Computed values

[RPBE at r2SCAN's lattice] hexagonal GaN, H-Be pair (H_i–Be_Ga), charge 0, C3v symmetry, local vibrational mode: the 3rd highest of 5, in a phonon gap (remark: its lab check passed, but had no case like this): harmonic frequency ω = 518 1/cm
[rev-vdW-DF2] amorphous SiO2 surface model (OH coverage = 4.1 nm⁻²), band of the bend of OH bonded to Si (mixed with the Si-O stretch of OH bonded to Si; motion of the slab's own bonds; the higher in wavenumber of 2 such; one mode per cell) at the reacting site before the step O-H* + SiCl4 → O-SiCl3* + HCl, lateral cell size 1.5 nm² (remark: such values missed their lab check in r2SCAN+rVV10; one small patch, and a learned potential made the glass; less sure, as it couples to atoms that were held): harmonic frequency ω = 852 1/cm
[ωB97X-D3(BJ)] gaseous BH2I⁺, doublet, cation of: iodoborane: vibrational wavenumber in the harmonic approximation (mode 1 out of 6, lowest first) = 498 1/cm, vibrational wavenumber in the harmonic approximation (mode 2 out of 6, lowest first) = 547 1/cm, vibrational wavenumber in the harmonic approximation (mode 3 out of 6, lowest first) = 882 1/cm, vibrational wavenumber in the harmonic approximation (mode 4 out of 6, lowest first) = 1072 1/cm, vibrational wavenumber in the harmonic approximation (mode 5 out of 6, lowest first) = 2638 1/cm, vibrational wavenumber in the harmonic approximation (mode 6 out of 6, lowest first) = 2795 1/cm
[r2SCAN+rVV10] 4H-SiC(0001):H (1 H per top Si), gain peak (mostly the Si-H stretch of SiH bonded to three C; the higher in wavenumber of 2 such) in the infrared difference spectrum (after less before, reacting groups only, field normal to the surface, 20 cm-1 line width) of the step Si-H* + HfCl4 → Si-HfCl3* + HCl, lateral cell size 1.0 nm² (remark: the product may have lower forms): harmonic frequency ω = 2239 1/cm
[GGA-PBEsol] otherwise clean Si(001)-2×1, band of the Si-H stretch of SiH bonded to three Si (one mode per cell) at the reacting site before the step H* + Cl* → HCl(g) (at neighbouring atoms of two dimers in one row (Si-H and Ge-Cl)), 2.4 nm² cell: harmonic frequency ω = 2107 1/cm
[RPBE at r2SCAN's lattice] zircon (ZrSiO4), vacancy-P pair (Vac_Zr–P_Si), charge -3, C2v symmetry, local vibrational mode: the 2nd highest of 2 (remark: its lab check passed, but had no case like this; may lie within the host's longitudinal optical band): harmonic frequency ω = 1127 1/cm
[HSE06 at r2SCAN's lattice] o-HfO2 in Pca2_1, H-N pair (H_i–N_O), charge 0, at a 3-fold site of O, C1 symmetry, local vibrational mode: the highest of 3, mainly a stretch of N-H: harmonic frequency ω = 3464 1/cm
[r2SCAN+rVV10] β-Si3N4(0001) with 6.0 NH2 and 6.0 NH per nm², band of the twist of CH2 bonded to C and N (3 modes per cell) at the reacting site after the step N-H* + Hf(NEtMe)4 → N-Hf(NEtMe)3* + HNEtMe, 1.5 nm² cell (remark: such values missed their lab check in r2SCAN+rVV10; the product may have lower forms): intensity-weighted band center in the harmonic approximation = 1317 1/cm
[ωB97X-D3(BJ)] gaseous InH3, name: indium trihydride: vibrational wavenumber in the harmonic approximation (mode 1 out of 6, lowest first) = 625 1/cm, vibrational wavenumber in the harmonic approximation (mode 2 out of 6, lowest first) = 625 1/cm, vibrational wavenumber in the harmonic approximation (mode 3 out of 6, lowest first) = 636 1/cm, vibrational wavenumber in the harmonic approximation (mode 4 out of 6, lowest first) = 1851 1/cm, vibrational wavenumber in the harmonic approximation (mode 5 out of 6, lowest first) = 1851 1/cm, vibrational wavenumber in the harmonic approximation (mode 6 out of 6, lowest first) = 1872 1/cm
[rev-vdW-DF2] Si0.5Ge0.5(100)-(2×1), with one H on each dimer atom, band of the Ge-H stretch of GeH bonded to Ge and two Si (2 modes per cell), 1.2 nm² cell (remark: one random arrangement of the alloy): intensity-weighted band center in the harmonic approximation = 1974 1/cm
[GGA-PBEsol] (10-10) surface of AlN with one NH2 group bonded to each outermost aluminum and one hydrogen atom to each outermost nitrogen, band of the scissor of NH2 bonded to Al (one mode per cell) at the reacting site after the step N-H* + Hf(NEtMe)4 → N-Hf(NEtMe)3* + HNEtMe, lateral cell size 0.9 nm² (remark: the product may have lower forms): harmonic frequency ω = 1491 1/cm
[HSE06 hybrid DFT] Ge-I, Sn-B pair (Sn_Ge–B_Ge), at the measured lattice, charge -1, C3v symmetry, local vibrational mode: the highest of 2, 2-fold degenerate: harmonic vibrational frequency (64-site supercell, single k-point) = 585 1/cm
[r2SCAN+rVV10] hydroxylated alpha-Al2O3 (0001) carrying 15.3 × 10¹⁴ bridging OH/cm², band of the O-C stretch of CH3 bonded to O (mixed with the bend of OH bonded to two Al and Hf; one mode per cell) at the reacting site after the step O-H* + Hf(MeCp)2Me(OMe) → O-Hf(MeCp)2(OMe)* + CH4, lateral cell size 1.4 nm² (remark: such values missed their lab check in r2SCAN+rVV10; the product may have lower forms): harmonic frequency ω = 1127 1/cm
[r2SCAN meta-GGA] anatase TiO2 in I41/amd, interstitial H, charge +1, Cs symmetry, local vibrational mode: the highest of 2, mainly a stretch of O-H: harmonic frequency ω = 3572 1/cm, harmonic vibrational frequency of the deuterated defect (H → D) = 2598 1/cm, harmonic LVM frequency with one ¹⁶O located 0.98 Å from the defect H replaced by ¹⁸O = 3561 1/cm
[HSE06 at r2SCAN's lattice] baddeleyite (ZrO2), H-Al pair (H_i–Al_Zr), charge -2, C1 symmetry, local vibrational mode: the highest of 3: harmonic vibrational frequency (72-site supercell, single k-point) = 1507 1/cm
[GGA-PBEsol] hydroxylated cubic bixbyite In2O3(111) at a bridging OH coverage of 3.4 per nm², band of the skeletal bend at Si bonded to three C and O (mixed with the skeletal bend at In bonded to six O; the lower in wavenumber of 2 such; one mode per cell) at the reacting site after the step O-H* + SiMe3(NMe2) → O-SiMe3* + HNMe2, lateral cell size 1.8 nm² (remark: such values missed their lab check in r2SCAN+rVV10; the product may have lower forms; less sure, as it couples to atoms that were held): harmonic frequency ω = 289 1/cm